1. Br-terminated Si(100)-(2×1) (one Br per dimer atom), one impact of a neutral 25 eV Ar atom, normal incidence, aimed at a point 0.1 Å from the middle of the widest gap between the top atoms, trajectory passing 1.90 Å from a Si atom 1.2 Å below the top and 0.15 Å from a Si atom 2.5 Å below the top, slab at 0 K, depth measured down from the host's highest atom, negative above it: r2SCAN molecular dynamics (remark: one trajectory, not a mean) kinetic energy of the slab (at 1.2 fs) 0.00 eV, kinetic energy of the slab (at 7.1 fs) 0.00 eV, kinetic energy of the slab (at 13 fs) 0.00 eV, kinetic energy of the slab (at 19 fs) 0.01 eV, kinetic energy of the slab (at 25.1 fs) 0.06 eV, kinetic energy of the slab (at 31.4 fs) 0.19 eV
2. reconstructed OH-terminated a-SiO$_2$ surface, one impact of a neutral 25 eV Ar atom, projectile launched perpendicular to the surface, aimed to miss oxygen 2.2 Å deep by 1.06 Å and silicon 2.4 Å deep by 1.50 Å, 0 K substrate, depths taken from the highest host atom, negative above it: r2SCAN molecular dynamics (remark: the total energy wasn't well conserved; one trajectory, not a mean; a learned potential made the glass) kinetic energy of the slab (at 1.2 fs) 0.00 eV, kinetic energy of the slab (at 7.1 fs) 0.00 eV, kinetic energy of the slab (at 13 fs) 0.02 eV, kinetic energy of the slab (at 19 fs) 0.63 eV, kinetic energy of the slab (at 22.9 fs) 2.73 eV, kinetic energy of the slab (at 27.1 fs) 6.12 eV
3. clean (111)-oriented platinum surface, one impact of a neutral 4 eV Xe atom, impact at 45° to the surface normal on a slab at 0 K, incoming line at perpendicular distances of 0.89 and 1.11 Å from two uppermost Pt atoms, depth positive below the highest host atom and negative above: r2SCAN molecular dynamics (remark: one trajectory, not a mean) kinetic energy of the slab (at 400.4 fs) 0.77 eV
4. Si$_{0.5}$Ge$_{0.5}$(100)-(2×1):Cl surface with one Cl bonded to each dimer atom, one impact of a neutral 15 eV Ar atom, θ = 0°, impact point 0.1 Å from the uppermost Si atom, impact parameter 0.64 Å to an Cl at +1.9 Å and 0.10 Å to an Si at 0 Å relative to the top, T$_s$ = 0 K, depth positive below the highest host atom, negative above: r2SCAN molecular dynamics (remark: one trajectory, not a mean) kinetic energy of the slab (at 1.3 fs) 0.00 eV, kinetic energy of the slab (at 8.9 fs) 0.00 eV, kinetic energy of the slab (at 16.6 fs) 0.02 eV, kinetic energy of the slab (at 25 fs) 0.78 eV, kinetic energy of the slab (at 29.2 fs) 2.68 eV, kinetic energy of the slab (at 40.7 fs) 9.52 eV
5. β-Si3N4(0001) with 6.0 NH2 and 6.0 NH per nm², after 6.0 exchanges per nm² of NH2 for Cl, one impact of a neutral 25 eV Ar atom, incident along the normal, aimed at a point 0.1 Å from the highest Si atom, on a line that passes 1.00 Å from Cl 1.7 Å above the top and 0.10 Å from Si 0.1 Å below the top, slab at 0 K, depths below the host's highest atom, negative above it: r2SCAN molecular dynamics (remark: one trajectory, not a mean) kinetic energy of the slab (at 255 fs) 5.97 eV, kinetic energy of the slab (at 416.4 fs) 3.48 eV
6. initially bare monoclinic HfO2(-111), after adding 10.7 HF per nm², one impact of a neutral 50 eV Ar atom, projectile launched perpendicular to the surface, aimed to miss hydrogen 0.3 Å deep by 1.26 Å and fluorine 0.2 Å deep by 1.79 Å, 0 K substrate, depths taken from the highest host atom, negative above it: r2SCAN molecular dynamics (remark: the total energy wasn't well conserved; one trajectory, not a mean) kinetic energy of the slab (at 170.5 fs) 15.06 eV, kinetic energy of the slab (at 291.7 fs) 11.58 eV
7. (2×1)-O phase on Mo(110), with half a monolayer of O in threefold hollow sites, one impact of a neutral 50 eV Ar atom, incident at 30° from the normal, on a line that passes 0.18 Å from Mo at the top and 1.82 Å from O 1.1 Å above the top, slab at 0 K, depths below the host's highest atom, negative above it: r2SCAN molecular dynamics (remark: one trajectory, not a mean) kinetic energy of the slab (at 0.8 fs) 0.00 eV, kinetic energy of the slab (at 5 fs) 0.00 eV, kinetic energy of the slab (at 9.2 fs) 0.00 eV, kinetic energy of the slab (at 13.4 fs) 0.00 eV, kinetic energy of the slab (at 17.6 fs) 0.02 eV, kinetic energy of the slab (at 22.8 fs) 2.13 eV